Simulation summary

* Cr4Se8Sn [No. 216], neutral chromium-site vacancy, 26-atom supercell: DFT-r2SCAN DOS within ~0.4 eV of E_F 0.240 states/eV per atom, spin polarization near the Fermi level 71.76 %, net spin magnetisation per cell 17.94 μ_B, maximum site-projected spin moment 3.050 μ_B
* AsNi5Pb [No. 123]: DFT-HSE06 DOS within ~0.4 eV of E_F 0.388 states/eV per atom
* Cr6Ge6Zr [No. 191]: DFT (LDA) DOS within ~0.4 eV of E_F 0.866 states/eV per atom
* Au2NiZn [No. 123], neutral gold on the zinc site, 32-atom supercell: DFT-PBEsol DOS within ~0.4 eV of E_F 0.476 states/eV per atom
* CoMn4Ni15 [No. 123], copper atom occupying a manganese lattice site (site 1 of 2), doped with 12.5% copper: r2SCAN+rVV10 DOS within ~0.4 eV of E_F 0.728 states/eV per atom, spin polarization near the Fermi level -50.50 %, net spin magnetisation per cell 49.89 μ_B, maximum site-projected spin moment 3.652 μ_B
* VPd2NiGe2 [P-4m2], neutral V vacancy, 24-atom cell: DFT-r2SCAN DOS within ~0.4 eV of E_F 0.567 states/eV per atom, spin polarization near the Fermi level -10.14 %, net spin magnetisation per cell 9.956 μ_B, maximum site-projected spin moment 2.157 μ_B
* La3Au8In3 [C2/m], neutral Au vacancy (6-fold site), 28-atom cell: r2SCAN+SOC DOS within ~0.4 eV of E_F 0.525 states/eV per atom
* Al8CoLa2 [No. 123]: r2SCAN+rVV10+SOC DOS within ~0.4 eV of E_F 0.328 states/eV per atom
* TiAu4Zn3 [Cmmm]: SCAN DOS within ~0.4 eV of E_F 0.474 states/eV per atom
* AlC2Zr3 MAX phase [No. 194]: DFT-r2SCAN DOS within ~0.4 eV of E_F 0.270 states/eV per atom
* RuSn2Zr6 [No. 189], neutral zirconium on the tin site, 27-atom supercell: DFT-r2SCAN DOS within ~0.4 eV of E_F 0.979 states/eV per atom
* B2Cr5Ge [No. 140], neutral interstitial carbon, 32-atom supercell: SCAN DOS within ~0.4 eV of E_F 0.896 states/eV per atom
* TaTi2Cr3P3 [Amm2]: DFT-PBEsol DOS within ~0.4 eV of E_F 0.425 states/eV per atom, arithmetic mean of the Voigt and Reuss shear moduli 146.5 GPa, E_Hill 364.6 GPa, frequency of the highest optical mode at Γ in the computed cell 463.7 cm⁻¹, mixing enthalpy with respect to P-62m TaCrP and P-62m TiCrP -25.90 meV per atom, VRH Poisson's ratio 0.244
* AgPt4Te8 [No. 119], phosphorus atom occupying a tellurium lattice site (4-fold site), on 1 of 16 sublattice sites: vdW-DF-C09 DOS within ~0.4 eV of E_F 0.378 states/eV per atom
* Zr2O [P-3m1]: DFT-PBEsol DOS within ~0.4 eV of E_F 0.400 states/eV per atom
* C2N2Nb3Ta5 [No. 156], neutral nitrogen-site vacancy (next to 6 Ta), 48-atom supercell: DFT-PBEsol DOS within ~0.4 eV of E_F 0.462 states/eV per atom